Formula  Space group  System  Functional  Remark  γ_surf [J m⁻²]
IrLa  P6₃/mmc  (10-10)-oriented surface, 11.5 Å thick film  r2SCAN+SOC  -  1.00
NaCl-type BiGd  -  (001)-oriented surface, 12.6 Å thick film  HSE06 hybrid DFT  doubtful: it includes the strain energy of another functional's geometry  0.49
WTa₂Ge₃Si₃  C2  (001)-oriented surface, 6.6 Å thick film  DFT (PBEsol)  -  2.18
Pd₄CaGe₂  P4₂/mnm  (001)-oriented surface, 9.6 Å thick film  HSE06 hybrid DFT  doubtful: it includes the strain energy of another functional's geometry  1.35